First-principles data

formula	system	theory	remark	energy of the transition state less that on the clean surface, both relative to the gas [eV]
the reaction Rh(acac)(cod)* → Rh(cyclo[CH2CH2CHCHCH2CHCHCH])(acac)* + H* on Rh(111) precovered with 5.1 H per nm²	1.57 nm² cell, acac: acetylacetonate, cod: 1,5-cyclooctadiene	rev-vdW-DF2	this method missed its lab check on clean surfaces' barriers; it binds differently on the clean surface	0.21
reaction Si3H8* → SiH3SiH2* + SiH3* on Si-terminated tetragonal MoSi2(112) precovered with 12.1 O per nm²	1.24 nm² cell	rev-vdW-DF2	this method missed its lab check on clean surfaces' barriers; the layer has a lower arrangement that the search missed; the surface itself rearranges; may include a further rebuilding of the surface; a lower path, on which other bonds change too, may exist; only an estimate, as no saddle converged; it binds differently on the clean surface	0.47
the reaction RuO2* → RuO* + O* on Ru(0001) precovered with 3.9 O per nm²	1.02 nm² cell	r2SCAN+rVV10//rev-vdW-DF2	the same calculation in rev-vdW-DF2 missed its lab check on clean surfaces' barriers; the layer rearranges into a higher form than its reference, and a lower one may exist; the clean surface was searched harder than the layer	1.20
reaction Cu(hfac)2* → Cu(CF3C(O)CC(CF3)O)(hfac)* + H* on Al-terminated θ-CuAl2(001) precovered with 3.8 CH3 per nm²	1.83 nm² cell, hfac: hexafluoroacetylacetonate	rev-vdW-DF2	this method missed its lab check on clean surfaces' barriers; the surface itself rearranges; the search may have missed a lower arrangement of the layer; it binds differently on the clean surface	0.72
reaction Ir(EtCp)(cod)* → Ir(cyclo[C(CHCH3)CHCHCHCH])(cod)* + H* on Ir(111) precovered with 5.6 NH per nm²	1.61 nm² cell, cod: 1,5-cyclooctadiene	optB88-vdW//rev-vdW-DF2	the same calculation in rev-vdW-DF2 missed its lab check on clean surfaces' barriers; the layer has a lower arrangement that the search missed; the layer rearranges into a lower form than its reference; the search may have missed a lower arrangement of the layer; it binds differently on the clean surface	0.94
the reaction MoCp(CO)2(NO)* + H* → Mo(CO)2(NO)* + CpH* on Mo(110) precovered with 11.4 H per nm²	1.75 nm² cell	r2SCAN+rVV10//rev-vdW-DF2	the same calculation in rev-vdW-DF2 missed its lab check on clean surfaces' barriers; only an estimate, as no saddle converged; the clean surface's cell may differ in width; the clean surface's value is doubtful	2.83
surface reaction TiF4(ad) → TiF3(ad) + F(ad) on the Si termination of C54-TiSi2(111) in the presence of 17.6 preadsorbed Ti atoms per nm²	1.36 nm² cell	rev-vdW-DF2	this method missed its lab check on clean surfaces' barriers; the saddle has no imaginary mode on a rigid slab; it binds differently on the clean surface	-4.41
reaction Al(N(CH3)2)3* → Al(N(CH3)2)2* + N(CH3)2* on Al/Rh-terminated RhAl(110) precovered with 12.4 F per nm²	1.77 nm² cell	optB88-vdW//rev-vdW-DF2	the same calculation in rev-vdW-DF2 missed its lab check on clean surfaces' barriers; the layer has a lower arrangement that the search missed; the surface itself rearranges; the layer rearranges into a lower form than its reference; may include a further rebuilding of the surface; it binds differently on the clean surface	-0.76